Compound & Symmetry & Case & Method & net spin moment [μ_B/atom] \\
\hline
YDy3Ni4Sb4 & P-43m & at 12 GPa & DFT-r2SCAN & 1.25 \\
BiTlCo$_{2}$O$_{6}$ & #99 & - & PBE+U & 0.00 \\
Fe$_{2}$Co$_{5}$Ni & #123 & uniaxial [001] strain of +1% & DFT-PBEsol & 1.68 \\
caesium nickel chloride (CsNiCl$_{3}$) & #194 & ε = +2.4% along [0001], all other strain components zero & PBEsol+U & 0.40 \\